Calculations on a (11-20) slab of Ba₂AuN (R-3m, no. 166) (18.0 Å film) with HSE12s+SOC yield a calculated E_gap of 1.04 eV.

Calculations on a (10-10) film of Nb2CoAl3 (about 13 Å thick (on the ordered crystal's own axes)) with PBEsol yield a vacuum work function of 4.02 eV.

With r2SCAN, we obtain for the (11-20) surface of PtFeO2 (R-3m) (5.6 Å film) a nearest-neighbor distance averaged over all atoms of 1.937 angstrom, a slab thickness d between the centres of the outermost atoms of 4.450 angstrom and a shortest interatomic distance d_min of 1.879 angstrom.

With DD-RSH-CAM, we obtain for Y₂SiMoO₈ (C2, no. 5) a calculated largest spacing between adjacent energy levels near the Fermi level of 4.726 eV and a calculated occupied-unoccupied gap of 4.726 eV.

Calculations on a (10-10) slab of LaRhSn (P-62m, no. 189) (12.8 Å film) with r2SCAN+SOC yield an electronic density of states near the Fermi level (within about 0.2 eV) of 0.649 states/eV per atom.

Calculations on a neutral Al vacancy (site 2 of 3) in In4GaAl3N8 (Cm) (32-atom cell, from the pure elements) with r2SCAN+rVV10 (remark: doubtful: the cell, or its vacuum, may be too small for this result) yield a defect formation energy of 9.22 eV.

With r2SCAN, we obtain for a neutral Nb-on-Hf antisite in Hf2NbAl (Cmcm) (32-atom cell, from the pure elements) a defect formation energy of 0.06 eV.

Calculations on a (100) slab of Mg₄Zr₅ (I4/mmm, no. 139) (18.8 Å film) with r2SCAN yield a calculated E_gap of 0.00 eV.

Calculations on a neutral lanthanum vacancy (V_La) (next to 6 Ni and 12 Pt) in LaPt₄Ni (P-31m, no. 162) (36-atom cell, from the pure elements) with HSE06 (remark: doubtful: it includes the strain energy of another functional's geometry) yield a defect formation energy of 6.35 eV.

Calculations on a neutral indium vacancy (V_In) (9-fold site) in RhIn₅ (I4/mcm, no. 140) (24-atom cell, In-rich) with r2SCAN (remark: doubtful) yield a defect formation energy of 0.33 eV.

With vdW-DF-C09, we obtain for YZrSe₃ (P-1, no. 2) an electronic density of states near the Fermi level (within about 0.4 eV) of 0.473 states/eV per atom.

Calculations on MoRu₃Al₂ (Cmmm, no. 65) with PBEsol+DMFT yield a max. long-lived d moment (PM state) of 0.154 μB, a highest instantaneous on-site magnetic moment of the d electrons of 1.747 μB and a m*/m_band of 1.146.

With PBEsol, we obtain for a (001) slab of MnAu₂Sn₆ (Immm, no. 71) (21.4 Å film) a nearest-neighbor distance averaged over all atoms of 2.778 angstrom, a slab thickness d between the centres of the outermost atoms of 18.80 angstrom and a shortest interatomic distance d_min of 2.729 angstrom.

As measured, undoped ZnS (8H, P63mc) has a band gap of 3.83 eV. Calculations on molybdenum replacing zinc (Mo_Zn) (site 2 of 4) in 8H-ZnS (1 in 24) with r2SCAN yield a calculated largest spacing between adjacent energy levels near the Fermi level of 1.643 eV and a calculated occupied-unoccupied gap of 0.634 eV.

With r2SCAN+rVV10, we obtain for the (100) surface of BaNiGa3 (I4mm) (11.0 Å film) (remark: doubtful: it includes the strain energy of another functional's geometry) a surface energy σ of 1.01 J/m2.

Calculations on Y₆As₂P₃Bi (C2, no. 5) with PET-OMAD-S (machine-learned potential) yield a transverse sound velocity vt of the polycrystalline aggregate of 2.917 km/s and a ΘD (elastic) of 334.6 K.